Formula  Space group  Method  Computed energy band gap [eV]  lab value
LiReCl6  C2/m  HSE06  1.01  -
hexagonal LaPd3Bi3  P63/m, No. 176  HSE06  0.00  -
Ba2AgNi3F12  C2/m  HSE06  1.87  -
monoclinic C6H10F6N2Si  P2/c, No. 13  r2SCAN+rVV10  4.67  -
Cs2CeThSe4  P2/m  HSE06  0.00  -
monoclinic Rb2BaCu2H6  C2/m, No. 12  r²SCAN  1.20  -
CaCdSnF6  P312  r²SCAN  3.51  -
rhombohedral NaLi2TlF6  R3, No. 146  HSE06  5.10  -
ScNiBC  P4/nmm  r²SCAN  0.00  -
CoTcF6  R-3  HSE06  3.77  -
Al8SiO14  Pmc21  HSE06  5.12  -
orthorhombic BaGa4Se7  Pmn21, No. 31  HSE06  2.70  BaGa4Se7 (Pc): band gap 2.64 eV